Simulation summary

amorphous SiO2 surface with an OH density of 4.1 nm⁻², reaction O-H* + O-Hf(MeCp)2(OMe)* → (O)2Hf(MeCp)2* + MeOH (later ligand exchange; following O-H* + Hf(MeCp)2Me(OMe) → O-Hf(MeCp)2(OMe)* + CH4; the grafted Hf is bonded to one O of the surface), surface cell area 1.45 nm²; HSE06-D3(BJ)//r2SCAN+rVV10 (remark: r2SCAN+rVV10 missed its lab check on barriers; one patch of a glass that a learned potential made); forward activation energy: 0.95 eV; backward barrier from the adsorbed products: 0.26 eV; Ea,overall incl. desorption (largest energy increase from any state to a later one): 1.00 eV
H-covered Si(110) with one adatom bound to each topmost Si, etch step (*Si)(*SiH)2SiF + HCl(g) → (*Si)(*SiH)SiClF + *SiH2 (HCl breaking the Si-Si chain bond), 1.25 nm² supercell; HSE06-D3(BJ)//r2SCAN+rVV10 with a CCSD(T) cluster correction (remark: r2SCAN+rVV10 missed its lab check on barriers); activation barrier relative to the adsorbed reactants: 2.05 eV; relative TS energy (separated reactants = 0): 1.84 eV; Ea (reverse): 1.71 eV